Computed values

Formula & Space group & Case & Functional & Remark & Result \\
\hline
Cs2CdS2 & Ibam, no. 72 & P_S, site fraction 1/12 & r2SCAN meta-GGA & doubtful & theoretical width of the largest electronic gap close to EF 1.495 eV \\
Sr2SnO4 & P42/ncm & H substituting for O (site 3 of 3), 1 in 16 & r2SCAN meta-GGA & - & a 5.853 Å; unit cell dimension c 12.55 Å; average distance from the dopant atom to the nearest neighboring atom 2.361 Å; relative variation of the volume per atom 2.599 % \\
IrSn & P-3m1 & Mo substituting for Sn, 1 in 18 & DFT (PBEsol) & - & energy of substitution 1.3 eV \\
Cd2Zn2SeTe3 & Pm, no. 6 & neutral Cd_Zn (next to 1 Se and 3 Te), 32-atom simulation cell, with respect to the elemental phases & SevenNet-0 (machine-learned potential) & - & formation enthalpy 0.1 eV \\